{"formula": "BaCd2AuZn", "sg": "I4mm", "case": "on the lattice of BaMg2AuZn", "xc": "DFT (r2SCAN)", "density of states within about 0.2 eV of the Fermi level [states/eV per atom]": 0.585, "Drude plasma energy (mean over directions) [eV]": 5.145, "Drude plasma energy (in the basal plane) [eV]": 5.234, "Drude plasma energy (along c) [eV]": 4.961, "resistivity times mean free path, ρλ (mean over directions) [10⁻¹⁶ Ω m²]": 13.03, "resistivity times mean free path, ρλ (in the basal plane) [10⁻¹⁶ Ω m²]": 12.06}
{"formula": "Ni7Ge", "sg": "Fm-3m, No. 225", "case": "(001) in-plane biaxial strain of +3.6%", "xc": "MS1", "density of states within about 0.2 eV of the Fermi level [states/eV per atom]": 0.852, "spin polarisation near the Fermi level [%]": -56.49, "largest spin moment on one atom [μB]": 0.939}
{"formula": "Zr6AuAg", "sg": "Pm-3, No. 200", "xc": "r2SCAN+SOC", "density of states within about 0.2 eV of the Fermi level [states/eV per atom]": 1.099}
{"formula": "Sn2S2SeTe", "sg": "P3m1", "xc": "LAK", "density of states within about 0.2 eV of the Fermi level [states/eV per atom]": 0.167}
{"formula": "ZrNb2C2", "sg": "Immm, No. 71", "xc": "DFT (PBEsol)", "density of states within about 0.2 eV of the Fermi level [states/eV per atom]": 0.317, "shear modulus (Hill average) [GPa]": 135.5, "Young's modulus (Hill average) [GPa]": 334.3, "Poisson's ratio (Hill average)": 0.233, "longitudinal speed of sound in a polycrystal [km/s]": 7.340, "transverse speed of sound in a polycrystal [km/s]": 4.330}
{"formula": "Ta2AuZn", "sg": "Cmm2", "xc": "TM", "density of states within about 0.2 eV of the Fermi level [states/eV per atom]": 0.598, "mean Fermi velocity [10⁵ m/s]": 4.786}
{"formula": "RhCo2Al4", "sg": "R-3m, No. 166", "xc": "DFT (r2SCAN)", "density of states within about 0.2 eV of the Fermi level [states/eV per atom]": 0.601}
{"formula": "LaY2In3", "sg": "P4/mmm, No. 123", "xc": "DFT (LDA)", "density of states within about 0.2 eV of the Fermi level [states/eV per atom]": 0.560}